BaCaO2 (space group Pnma), (010) surface, 9.2 Å film / DFT-HSE06 / ionization potential (IP) 2.9 eV